Calculated properties

- ordered W₀.₇₅Mo₀.₂₅B₂ (space group P3m1, trigonal), sheared by +3.38% between the [11-20] and [1-100] axes: PBE N(E) within ~0.4 eV of EF 0.284 states/eV per atom, E_strain 7.459 meV atom⁻¹, shearing stress 7.654 GPa
- Hf3VO8 (space group C2/m), +2% uniaxial strain along [010]: PBEsol (remark: doubtful) N(E) within ~0.4 eV of EF 0.266 states/eV per atom, degree of spin polarisation around EF 98.75 %
- ordered Ga₀.₅In₀.₅As₀.₅Sb₀.₅ (space group C2/m, monoclinic), under 6 GPa: SCAN N(E) within ~0.2 eV of EF 0.341 states/eV per atom
- LuBiGa2O6 (space group P-3m1): PBEsol conduction-band effective mass 0.38 mₑ
- GeSi₂ (space group P3m1, trigonal), -1% strain applied along the [0001] axis: PW91 conduction-band effective mass 0.28 mₑ
- Co₄Ag (space group C2, monoclinic): EAM (force field) V/N 12.5 Å^3/atom
- Al2Ga4P3As3 (space group P1): r2SCAN+D3(BJ)-ATM V/N 21.3 Å^3/atom
- LaYFe₂O₆ (space group R32, rhombohedral): PBE E_form -2.37 eV atom⁻¹
- ScIn₄GaN₆ (space group C2/m, monoclinic), (001) biaxial strain, ε∥ = -2.4%, ε⊥ = 0: PBEsol E_strain 21.05 meV atom⁻¹, mean in-plane normal stress in the tension-positive convention -12.35 GPa
- NaFeO₂ (space group R-3m, rhombohedral), NSP calculation: rev-vdW-DF2 (remark: doubtful) N(E) within ~0.4 eV of EF 0.972 states/eV per atom
- V4SSe7 (space group P3m1): PBE+D3(BJ) N(E) within ~0.4 eV of EF 0.507 states/eV per atom, degree of spin polarisation around EF -17.89 %, maximum local spin moment 0.823 μB
- laffittite (AgHgAsS₃), (001) in-plane biaxial strain of +0.5%: PBE+D3 hole effective mass mh* harmonically averaged over directions 1.179 mₑ
- AlB2N3 (space group Cmc21), at 16 GPa: revPBE theoretical Eg 4.32 eV
- rutile-type CaCl₂: r2SCAN cell length a 6.406 Å, c-axis length 4.170 Å, ρ 2.154 g cm⁻³, mean distance to the closest neighbouring atom 2.744 Å, shortest Cl–neighbor distance in the first coordination shell 2.744 Å, longest Cl–neighbour distance in the first coordination sphere 2.745 Å; vs expt.: CaCl2 (hydrophilite, Pnnm): density = 2.15 g/cm³
- Mo3Co2C (space group P4132): PBE net magnetization 0.36 μB/atom
- ZrTiTa2Si2 (space group Amm2), at 9 GPa: PET-MAD-S 1.6 (machine-learned potential) V/N 15.8 Å^3/atom
- PbTi₂GeO₆ (space group P4mm, tetragonal): rev-vdW-DF2 cell length a 3.807 Å, c-axis length 8.984 Å, ρ 6.014 g cm⁻³, mean distance to the closest neighbouring atom 1.956 Å
- Au3Ag3Sn2 (space group Pmm2): LDA N(E) within ~0.2 eV of EF 0.308 states/eV per atom
- AlGe₂TaO₆ (space group Fm-3m, cubic), under 8 GPa: HSE06@PBE theoretical Eg 3.14 eV
- Pb₂ZrSnO₆ (space group Amm2, orthorhombic): PBEsol theoretical Eg 2.27 eV
- PbO, ultrathin sheet, biaxial strain ε∥ = +1%: r2SCAN EA 1.83 eV
- MgMnSe₂ (space group P-4m2, tetragonal): SevenNet-0+D3(BJ) (machine-learned potential) incompressibility 46 GPa
- ordered Ba₀.₅Sr₀.₅MnO₃ (space group P-6m2, hexagonal), FM: PBE (remark: doubtful: the gap is so narrow that the bands may be inverted) conduction-band effective mass 0.85 mₑ
- Ca2BiNbO6 (space group P4/mmm), on the lattice of Sr2BiNbO6: PBE theoretical Eg 0.00 eV
- Mn₂Ni₄ZnGe (space group C2/m, monoclinic), -2.4% strain applied along the [001] axis: PBEsol longest Mn–neighbour distance in the first coordination sphere 2.617 Å, average transverse strain 0.981 %
- ordered Cd₀.₅Hg₀.₅S₀.₅Te₀.₅ (space group P3m1, trigonal), (0001) in-plane biaxial strain of -1.5%: vdW-DF-C09 lowest ω_opt(Γ) (< 0 if imaginary) 10.59 cm⁻¹
- beta-Sn₃N₄: GLLB-SC theoretical Eg 1.23 eV; vs expt.: Sn3N4 (γ, spinel, Fd-3m): band gap = 1.55 eV
- YBiV2O8 (space group I-4m2), +1.5% biaxial strain in the (110) plane: PBEsol lattice strain Δd/d0 of the (110) planes -2.135 %
- MoFeB₂ (space group Pmc2₁, orthorhombic): MACE-MPA-0 (machine-learned potential) Hill-averaged shear modulus GH 131.9 GPa, Young's modulus E in the Hill approximation 336.9 GPa, ν (Hill average) 0.277, longitudinal sound velocity vl (polycrystalline) 7.425 km s⁻¹, isotropic aggregate VS 4.124 km s⁻¹, ΘD (elastic) 650.7 K
- Zn2As2O7 (space group C2/m), at 3 GPa: PBE hole effective mass mh* harmonically averaged over directions 1.745 mₑ
- WAs (space group P6₃mc, hexagonal): WC V/N 17.0 Å^3/atom
- YInGa₂O₆ (space group R32, rhombohedral): PBEsol ρ 6.705 g cm⁻³, mean distance to the closest neighbouring atom 2.001 Å, cell length a 5.381 Å, c-axis length 13.01 Å, average nearest-neighbor distance at the 6-coordinate Ga site 1.976 Å